DFT results

| compound | symmetry | system | method | elastic constant C33 [GPa] | elastic constant C44 [GPa] | Poisson's ratio (Hill average) | longitudinal speed of sound in a polycrystal [km/s] | transverse speed of sound in a polycrystal [km/s] | elastic Debye temperature [K] |
|---|---|---|---|---|---|---|---|---|---|
| Ag3TlGa2S6 | I-4 | lattice parameters set to Ag3TlGa2Se6 values | r2SCAN meta-GGA | 46.01 | 26.26 | 0.230 | 3.445 | 2.039 | 226.1 |
| NbCo3Si5 | I-4m2 | - | r2SCAN meta-GGA | 293.0 | 89.94 | 0.299 | 7.431 | 3.978 | 557.0 |
| MgIr2Sn2 | P-3m1 | - | HSE06 hybrid DFT | 310.5 | 57.24 | 0.316 | 4.415 | 2.291 | 287.9 |
| Mg2ZrRu4Ge | P4/mmm | - | DFT (PBEsol) | 264.2 | 92.17 | 0.311 | 5.717 | 2.995 | 406.5 |
| Sc2FeAl4Ga2 | I4/mmm | on the lattice of Sc2FeAl4Si2 | DFT (PBEsol) | 212.8 | 33.89 | 0.292 | 6.411 | 3.474 | 455.3 |
| CsZnInCl6 | P312 | - | DFT (PBEsol) | 22.82 | 6.95 | 0.328 | 3.065 | 1.552 | 165.2 |
| SrTaNiAs2 | I-4m2 | - | r2SCAN meta-GGA | 103.8 | 17.98 | 0.346 | 3.875 | 1.878 | 228.8 |
| AlB2NSb2 | P3m1 | - | r2SCAN meta-GGA | 269.8 | 58.63 | 0.218 | 6.365 | 3.822 | 501.3 |